Computed values

Formula	Symmetry	Case	Functional	Resistivity from phonons at 300 K (in the basal plane) [μΩ cm]	Resistivity from phonons at 300 K (along c) [μΩ cm]	Electron-phonon coupling constant λ	Electrons' mean free path at 300 K [nm]	lab value
tetragonal HfIrCu2	No. 123	with the lattice vectors of HfIrRh2	r²SCAN	22.14	56.07	0.485	4.447	-
bcc Ta	-	-0.5% (111) biaxial strain	GGA-PBEsol	12.43	12.44	0.948	3.673	unstrained Ta (Im-3m): electron–phonon coupling constant = 0.73 (tunnelling); unstrained Ta (bcc, Im-3m): resistivity = 12.4 μΩ cm (293 K); unstrained Ta (body-centered cubic, Im-3m): resistivity = 13.5 μΩ cm (293 K)